First-principles data

Calculations on monoclinic Na₃Pa₂TaN₆ (C2/m, #12) with HSE06 yield a theoretical min. direct gap of 2.75 eV, a theoretical band gap including spin-orbit coupling of 2.41 eV and a theoretical minimum direct band gap with spin-orbit coupling of 2.67 eV.

Calculations on Na3Co5O10 (Cm) with r²SCAN+U yield a theoretical min. direct gap of 1.71 eV.

Calculations on orthorhombic Ti₂VB₂ (Immm, #71) with r2SCAN yield a (ρλ)_max (worst transport axis) of 22.9 ×10⁻¹⁶ Ω m².

Calculations on tetragonal Co₂RuGa₄ (I4/mmm, #139) with r2SCAN yield a width of the energy range where the principal components of Re ε differ in sign of 0.00 eV and an avg. Im ε_inter for λ from 800 to 2500 nm of 35.

With r2SCAN, we obtain for chalcopyrite MgSiN2 (I-42d) an in-plane (ab) hole effective mass of 1.9 m_e and an effective hole mass along the crystallographic c axis of 1.6 m_e.

With r2SCAN, we obtain for tetragonal Hf₃FeAl₁₂ (P4/mmm, #123) a nearest-neighbour spacing d(Al–Al) of 2.65 Å, a distance between the nearest iron and aluminum atoms of 2.65 Å and a distance between the nearest hafnium and aluminum atoms of 2.85 Å.

With r2SCAN, we obtain for Sc2PdS (Cmcm) a plasma frequency of 3.89 eV, an RMS Fermi velocity of 4.74 ×10⁵ m/s, a figure of merit ρ_0λ of 16.9 ×10⁻¹⁶ Ω m², a minimum plasma energy ħω_p of 1.82 eV, a highest plasma frequency ω_p in any direction of 4.61 eV and a ρλ along the most favorable axis of 12.3 ×10⁻¹⁶ Ω m².

Calculations on Li2CoCrS4 (C2/m) with r2SCAN yield a net spin moment of 0.00 Bohr magnetons per atom.